When the O-S pair (O_{N}–S_{N}) in wurtzite AlN (#186) (charge +1, spin 1/2, about C1 symmetry, nucleus: S with 4 Al at 2.21 to 2.28 Å, part of the defect, 2.28 Å from the atom with the most spin) is calculated with HSE (remark: this charge is never the stable one), the quadrupole coupling constant (QCC) eQV_zz/h for sulfur-33 is -1.25 MHz, the η_EFG is 0.26, the N↑ − N↓ in the atom's Voronoi cell is -0.001 electrons and the spin-up minus spin-down p occupation in the atom's PAW sphere is -0.001 electrons.

We ran DD-PBE0 on HSE06 geometries on the S-vacancy pair (S_{O}–v_{O}) in monoclinic HfO2 (charge +1, spin 1/2, on the O site with 3 Hf at a mean 2.08 Å and the O site with 3 Hf at a mean 2.08 Å, about C1 symmetry, nucleus: S with 4 Hf at 2.37 to 2.94 Å, part of the defect, 3.82 Å from the atom with the most spin) and found that its quadrupole coupling constant (QCC) eQV_zz/h for sulfur-33 is 8.45 MHz and its N↑ − N↓ in the atom's Voronoi cell is 0.080 electrons.